First-principles data

## HfZrMoSe6 (R3)
rev-vdW-DF2 results
optical reflectivity at a wavelength of 589 nm: 32.21 %
n at 193 nm: 1.721
optical constant k at λ = 193 nm: 1.912

## Cd₂Sn₂STe₃ (P4/mmm, no. 123)
DFT-r2SCAN results
optical reflectivity at a wavelength of 589 nm: 50.45 %
n at 589 nm: 3.666
optical constant k at λ = 589 nm: 2.797
n at 193 nm: 1.224
optical constant k at λ = 193 nm: 1.611

## simple cubic barium bismuthate, under 6 GPa pressure
LAK results
optical reflectivity at a wavelength of 589 nm: 0.233 %
n at 589 nm: 1.023
optical constant k at λ = 589 nm: 0.095
n at 193 nm: 2.334
optical constant k at λ = 193 nm: 0.725

## Zr₄MoN₄ (I4/m, no. 87)
DFT-r2SCAN results
optical reflectivity at a wavelength of 589 nm: 52.94 %
n at 589 nm: 3.016
optical constant k at λ = 589 nm: 3.083
n at 193 nm: 2.266
optical constant k at λ = 193 nm: 1.587

## UNi₄Zn (F4̄3m, no. 216)
DFT-PBEsol results
optical reflectivity at a wavelength of 589 nm: 61.39 %
n at 589 nm: 3.802
optical constant k at λ = 589 nm: 4.041
n at 193 nm: 1.321
optical constant k at λ = 193 nm: 2.493

## Cu9ZnGa2 (P4/mmm)
mTASK results
optical reflectivity at a wavelength of 589 nm: 71.41 %
n at 589 nm: 1.152
optical constant k at λ = 589 nm: 3.389
n at 193 nm: 1.274
optical constant k at λ = 193 nm: 1.873

## trigonal selenium
DFT (LDA) results
optical reflectivity at a wavelength of 589 nm: 35.52 %
n at 589 nm: 3.865
optical constant k at λ = 589 nm: 0.554
n at 193 nm: 2.358
optical constant k at λ = 193 nm: 1.274
expt.: refractive index 2.737 (trigonal, single crystal, at 1150 nm, in the basal plane, 296 K)

## TaW₂Al₆ (C222, no. 21)
DFT-PBEsol results
optical reflectivity at a wavelength of 589 nm: 48.80 %
n at 589 nm: 2.527
optical constant k at λ = 589 nm: 2.702
n at 193 nm: 1.776
optical constant k at λ = 193 nm: 3.343

## FePdSb (P4/nmm, no. 129)
DFT-r2SCAN results
remark: doubtful: two programs disagree under PBEsol
optical reflectivity at a wavelength of 589 nm: 53.49 %
n at 589 nm: 2.564
optical constant k at λ = 589 nm: 3.058

## B2 PdIn, biaxially strained by +1.2% in the (110) plane
GAM results
optical reflectivity at a wavelength of 589 nm: 49.71 %
n at 589 nm: 2.097
optical constant k at λ = 589 nm: 2.662
n at 193 nm: 1.233
optical constant k at λ = 193 nm: 2.079

## W5Mo7 (P2/m)
DFT (LDA) results
optical reflectivity at a wavelength of 589 nm: 59.80 %
optical constant k at λ = 589 nm: 3.844
n at 193 nm: 0.860
optical constant k at λ = 193 nm: 3.226

## YFeGa (P4/nmm), -1% biaxial strain in the (110) plane
DFT-PBEsol results
optical reflectivity at a wavelength of 589 nm: 50.48 %
n at 589 nm: 2.567
optical constant k at λ = 589 nm: 2.830
n at 193 nm: 1.498
optical constant k at λ = 193 nm: 1.821